Simulation summary

InAsO₄ in I4₁/amd by r2SCAN → energy above hull 36 meV/atom, cohesive energy 4.33 eV/atom, density 5.82 g/cm³
AgPuF6 in P-31c by r2SCAN shifted to the HSE06 gap → refractive index at 589 nm (across c) 2.63, refractive index at 589 nm (along c) 3.23